Computed values

Pb3SrTa2Se9 (No. 164); MACE-MPA-0 (machine-learned potential); lowest optical phonon frequency at Γ (imaginary shown as negative) -81.47 cm^-1
LiCa2AgCl6 (No. 146), at p = 0.5 GPa; r²SCAN; V/N 24.2 A^3/atom
ordered IrNiGe0.5Si0.5 (No. 99); HSE06; lowest optical phonon frequency at Γ (imaginary shown as negative) 68.61 cm^-1
ordered AlP0.2As0.6Sb0.2 (No. 44), fixed Ga5PAs3Sb cell; HSE06; calculated E_g 1.72 eV
W2Si (No. 162), (0001) biaxial strain, ε_∥ = +2%, ε_⊥ = 0; PBEsol; D(E) averaged from about 0.2 eV below to about 0.2 eV above E_F 0.435 states/eV per atom; strain energy per atom 15.46 meV atom⁻¹; mean in-plane stress σ_∥ (positive = tensile) 6.847 GPa
Ta5Al (No. 65), ε_[010] = +1.5%, uniaxial; PBEsol; D(E) averaged from about 0.2 eV below to about 0.2 eV above E_F 0.945 states/eV per atom; strain energy per atom 1.960 meV atom⁻¹; σ (uniaxial, tension positive) 2.535 GPa
ScNiGa (No. 189), ε_[1-100] = +1.5%, uniaxial; r²SCAN; V/N 15.5 A^3/atom
BaSrCa2P2O (No. 107); r²SCAN; harmonic average of the effective mass of holes over crystal directions 0.363 m_0; shear modulus (VRH average) 39.11 GPa; Young's modulus (Voigt–Reuss–Hill average) 95.28 GPa; C11 123.6 GPa; C12 30.91 GPa
Zr3Ti3Sn2Ga (No. 189); HSE06; calculated E_g 0.00 eV
LaSH (No. 187), at p = 12 GPa; evGW0@r2SCAN; calculated E_g 3.49 eV
Hf2PtS4Te2 (No. 156); rev-vdW-DF2; V/N 23.5 A^3/atom
FeCo3Pd3 (No. 44), at p = 8 GPa; r²SCAN (remark: doubtful: the cell's symmetry or starting geometry may have kept it from a lower structure); D(E) averaged from about 0.2 eV below to about 0.2 eV above E_F 0.654 states/eV per atom; electron spin polarization in an energy window around E_F -61.55 %; maximum site-projected spin moment 3.109 μB